Simulation summary

DFT-PBEsol gives ScBi₂InO₆ (space group R3̄, rhombohedral) an atomic volume of 14.3 Å³ per atom.
vdW-DF-cx predicts that Zr2S3Se (space group P3m1) (remark: doubtful) has an electronic DOS in a window of about ±0.2 eV centered on the Fermi energy of 0.178 states/eV per atom.
DFT-r2SCAN predicts that a two-dimensional crystal of Sb₂Te₃ has a computed direct band gap of 1.109 eV.
LDA (VWN) predicts that cubic perovskite YAlO₃ (2.5 GPa) has a CBM effective mass of 0.44 m0.
DFT-r2SCAN gives a two-dimensional crystal of HfSSe (-0.5% in-plane biaxial strain) an E_strain of 0.739 meV per atom and a mean in-plane 2D stress (positive = tensile) of -0.501 N/m.
DFT-HSE06 gives BiSbSe₂Cl₂ (space group P2₁/m, monoclinic) a computed E_gap of 2.09 eV.
DFT-PBE gives a two-dimensional crystal of CdSnCl₄ a length of lattice vector a of 4.045 Å, a unit cell dimension b of 7.152 Å, an average nearest-neighbor distance of 2.710 Å and a geometric thickness (center to center of the outermost atoms) of 2.994 Å.
PW91 gives Si₂CGe (space group Pm, monoclinic) (1.5 GPa) an atomic volume of 15.8 Å³ per atom.
rev-vdW-DF2 gives WMo₃Se₃Te₅ (space group P3m1, trigonal) a computed direct band gap of 0.605 eV.
RPBE gives Ba₂HfZrS₆ (space group P3̄m1, trigonal) (using the Ba₂HfZrSe₆ cell parameters) a computed direct band gap of 0.420 eV.
LAK predicts that AlBNAs (space group Pmm2, orthorhombic) (using the AlBNP cell parameters) has a computed E_gap of 0.00 eV.
DFT-PBEsol predicts that a sheet of Mo3S4Se2 (remark: doubtful) has an IP of 5.48 eV.